{"formula": "bare Rh(111) slab", "case": "O atom (bonded to N) of intact adsorbed NO, adsorption density 1.01 nm⁻²", "xc": "RPBE ΔSCF on r²SCAN+rVV10 geometries", "remark": "not checked against measurements", "O 1s binding energy shift relative to O bonded to 2 H in gas-phase H2O, with the work function of the adsorbate-free surface added [eV]": -4.19}
{"formula": "amorphous mixed oxide of indium, gallium and zinc in the atomic proportions 2:1:2", "case": "O atom (neighbours Ga at 1.83 Å (which has 4 O), Ga at 1.86 Å (3 O), Zn at 1.93 Å (4 O); 2.71 Å from the defect) at an O vacancy (charge 0; the missing O was bonded to 3 In and 1 Ga; nearest metals Ga at 1.8 Å, In at 2.0 Å, In at 2.4 Å, In at 2.5 Å and Ga at 3.5 Å)", "xc": "LAK ΔSCF on r²SCAN geometries", "remark": "not checked against measurements; a learned potential made the glass", "core-electron binding energy shift ΔCEBE of O 1s from the O mean in the defect-free film [eV]": 0.48}